DFT results

[r²SCAN] V3GeC [Cmcm], dilute C-site O (remark: with a chemical potential of -1.16 eV for the replaced atom): enthalpy of dissolution of the solute from its elemental form = -3.33 eV
[r²SCAN] VNiP [Pnma]: formation energy from the elements = -0.83 eV per atom